Crystal, Space group, Case, Method, Remark, Result
AuAl2, Fm-3m, "one N atom captured by the Al monovacancy, N with 4 Al neighbors, one Au vacates its site to form the antisite Au_Al, incl. vacancy formation, μ_N from N2(g), μ_Al from pure Al", PBEsol on rescaled r²SCAN geometries, not checked against measurements, solution energy without ZPE correction 1.75 eV; energy of solution corrected for zero-point vibrations using r2SCAN frequencies 1.76 eV
isolated Ru adatom on H-terminated Si(100)-(2×1) (one H per dimer atom), -, surface reaction allowed, r²SCAN+rVV10, "this method missed its lab check; an atom lies within the surface; it reacts with the surface, and a lower structure may well be missing", adsorption energy relative to the isolated gas-phase atom (positive = exothermic) 4.53 eV
amorphous WO3 with 4.1 OH per nm² (a model of tungsten's native oxide), -, "reaction [C2H5O]* + MoO2Cl2 → Cl* + [C2H5O]MoO2Cl at a full inhibitor layer of ethanol (bound by EtOH + OH* → C2H5O* + H2O; 3.4 per nm²), less one molecule per cell,, 1.46 nm² cell, gas at 10 Pa", transition-state theory on ωB97M-V//r²SCAN+rVV10, "not checked against measurements; from a constrained structure, not a true saddle; one patch of a glass that a learned potential made; the true top may be higher; with estimated vibrations", decadic logarithm of the rate coefficient in s⁻¹ for reaction out of the adsorbed state at 400 °C 5.3
H-passivated Si0.5Ge0.5(001)-(2×1) strained to the Si lattice constant (−2.0%), -, "reaction H* + H* → H2(g) (recombinative desorption) at neighbouring atoms of two dimers in one row (Si-H and Si-H), in-plane supercell area 2.36 nm²", r²SCAN+rVV10, this method missed its lab check on barriers; one random arrangement of the alloy, "E_act 2.37 eV; energy barrier of the reverse surface reaction, from adsorbed products 0.04 eV; overall activation energy, largest rise from any state to a later one, with desorption included 2.37 eV"
ligand-exchange pathway from WCl5 + AlI3 to WCl4I + AlClI2 in the gas phase, -, -, CCSD(T)//ωB97X-D3(BJ), not checked against measurements; strong spin-orbit coupling is left out, reaction enthalpy ΔH_r (298 K) -19.5 kJ/mol
180° domain wall on (010) in polar orthorhombic (Pca21) HfO2, -, "tetragonal pattern unchanged across the wall, polar layers staggered by half a cell, nonpolar axes a and b strained by -1.5% and 0%, respectively", r2SCAN, not checked against measurements, "domain-wall energy 385.1 mJ/m²; barrier to translate the whole wall by one step with each O remaining in its original cation tetrahedron 113.4 mJ/m²; polarisation jump ΔP across the wall, oxygen not leaving its cation tetrahedron 109.4 μC/cm2"
TaI3(ads) → TaI2(ads) + I(ads) on Si-terminated TaSi2(10-12), -, -, optB88-vdW//rev-vdW-DF2, the same calculation in rev-vdW-DF2 missed its lab check; the surface itself rearranges, transition-state energy relative to the adsorbed reactant 0.19 eV
amorphous Al2O3 surface with an OH density of 7.2 nm⁻², -, "reaction CH3O3S* + H2 → MeSO3H + H* at a full inhibitor layer of methanesulfonic acid (bound by MeSO3H + OH* → CH3SO3* + H2O; 3.6 per nm²), in-plane cell area 1.11 nm²", r²SCAN+rVV10, this method missed its lab check on layers' densities and losses; one patch of a glass that a learned potential made; the reference surface relaxed to a lower form; the slab has a lower form, ΔE_rxn (separated reactants → adsorbed products) 1.47 eV; reaction energy between isolated reactants and isolated products 2.71 eV; gaseous product desorption energy 1.24 eV
"near-interface trivalent germanium (two Ge back bonds, one O back bond), GeO2 on Ge(001)", -, "0.9 Å into the Ge from interface 1, total charge -1, reaction: Ge-H + H in a bond of the channel → bare Ge + H2", HISS, one path at one site in one model; the bonds that change differ from those named; not checked against measurements, "activation barrier in the forward direction 1.04 eV; reverse barrier 1.32 eV; energy difference between final and initial states, E_f − E_i -0.28 eV"
"InGaZnO4 (amorphous, quench rate = 270 K/ps)", -, "O atom (bonded to 1 In, 1 Ga and 1 Zn at 1.84 to 2.07 Å), defect-free quenched configuration #2", LAK on r²SCAN geometries, such values missed their lab check; a learned potential made the glass, oxygen-17 quadrupolar coupling C_Q 3.08 MHz
conversion of surface-bound Me-amd and HCOOH into surface-bound HMe-amd and HCOO on copper (111), -, "HMe-amd: N,N'-dimethylacetamidine, Me-amd: N,N'-dimethylacetamidinate", optB88-vdW//rev-vdW-DF2, the same calculation in rev-vdW-DF2 missed its lab check; the top lies below the separated reactants or products, transition-state energy relative to the separately adsorbed reactants -0.04 eV
hexagonal close-packed Pb, -, "(10-10)-oriented single crystal, current in the (10-10) plane at 90° to [-12-10], completely diffuse boundary scattering at the surfaces", r²SCAN + a Boltzmann size-effect model, not checked against measurements; the phonons aren't converged; the lattice has imaginary phonons at 295 K in one or more functionals, square-wire resistivity at 295 K and 5 nm linewidth 34.2 μΩ·cm; square-wire resistivity at 295 K and 10 nm linewidth 29.8 μΩ·cm; square-wire resistivity at 295 K and 20 nm linewidth 27.3 μΩ·cm